Hg2Os2LaC in P4/mmm by r2SCAN+SOC → average volume per atom 18 Å^3/atom
C4H7BrINS2 in Cc, uniaxially strained by -1.5% along [100] by r2SCAN+D3(BJ) → orientationally averaged effective hole mass (harmonic average) 2.162 m0